DFT results

CsSc(HPO4)2 [P21/c] by r2SCAN meta-GGA → effective electron mass in the a direction 11 m_0
trigonal KTlUCl<sub>6</sub> [P-31c, no. 163] by r2SCAN+U → in-plane electron effective mass m*<sub>ab</sub> 47 m_0, electron m* (∥ c) 25 m_0
NaTl2AlBr6 [P-3m1] by r2SCAN+rVV10 → in-plane electron effective mass m*<sub>ab</sub> 0.53 m_0, electron m* (∥ c) 1.2 m_0
monoclinic Ba<sub>2</sub>PdIrO<sub>6</sub> [C2/m, no. 12] by r2SCAN meta-GGA → electron effective mass along b 13 m_0, electron effective mass at 17° from [10−1] 14 m_0
orthorhombic Ag<sub>2</sub>HgF<sub>4</sub> [Imma, no. 74] by r2SCAN meta-GGA → electron m* (∥ c) 0.39 m_0, electron effective mass along b 0.46 m_0, effective electron mass in the a direction 0.51 m_0
monoclinic Ba<sub>6</sub>Te<sub>5</sub>S [C2/m, no. 12] by r2SCAN+rVV10 → electron effective mass along b 0.41 m_0, electron effective mass perpendicular to that direction 0.40 m_0
monoclinic NaZnUN<sub>3</sub> [P2<sub>1</sub>/m, no. 11] by r2SCAN meta-GGA → electron effective mass along b 4.8 m_0, electron effective mass at 8° from the a axis 7.5 m_0, electron effective mass in a direction tilted 8 degrees from the perpendicular to the ab plane 18 m_0
monoclinic RbLaCuO<sub>3</sub> [C2/m, no. 12] by r2SCAN meta-GGA → electron effective mass along b 0.67 m_0, electron effective mass at 3° from the a axis 21 m_0